Computed values

Within r²SCAN, tetragonal HfPtZnGa₄ [P4/mmm, no. 123] is found to have a formation energy per atom of -0.47 eV/atom.